First-principles data

According to DFT (PBE), MnGa2S4 [I-4] has a calculated density of 3.43 g/cm³, a ΔE vs. competing phases of -7 meV per atom and a cohesive energy Ec of 3.72 eV/atom. In experiments on MnGa2S4 (α, C2/c), the density is 3.6 g/cm³ (X-ray density).

At the r2SCAN+rVV10 level, Li6NiCl8 [Fm-3m] shows a formation energy per atom of -1.93 eV/atom.

According to DFT (r2SCAN), Cu2Mn2GeTe4 [Fmm2] has a largest atomic magnetic moment of 4.27 μB, a magnetic polarization J of 0.00 T and a min(E_non-FM) − EFM of -76 meV per magnetic atom.

At the r2SCAN+rVV10 level, Cd3AsAt3 [Pm] shows a theoretical smallest direct band-gap energy Eg,dir of 1.01 eV.

According to DFT (PBE), EuRe4B4 [P4_2/n] has an average volume per atom of 13.1 A^3/atom.

At the DFT (PBE) level, RbSbF6 [Cmcm] shows a calculated density of 2.18 g/cm³, a ΔE vs. competing phases of 12 meV per atom and a cohesive energy Ec of 3.84 eV/atom.

According to DFT (r2SCAN), Fe5Al3O12 [P1] has a net spin moment of 0.25 μ_B/atom.

According to DFT (r2SCAN), Ho6Ir2Au [P-6] has a formation energy per atom of -0.76 eV/atom.

According to DFT (r2SCAN), (PHClF)(PClF2) [P1] has a formation energy per atom of -1.46 eV/atom.

At the DFT (r2SCAN) level, VOsP [Pnma] (spin-unpolarized) shows a calculated density of 11.45 g/cm³, a cohesive energy Ec of 5.94 eV/atom and a N(EF) of 0.493 per eV per atom.

At the r2SCAN+rVV10 level, Tl2Cd3(CN2)4 [C2/m] shows a net spin moment of 0.00 μ_B/atom.

At the DFT (r2SCAN) level, Hf4Os2Ir5Ge6 [I4/mmm] shows a formation energy per atom of -0.69 eV/atom.